Formula; Space group; Functional; Excess of the minimum direct energy gap over Eg (DFT, TASK functional) [eV]
GaAgSi2P4; I-4; TASK; 0.02
TaTiBaRbO6; Cmc21; TASK; 0.00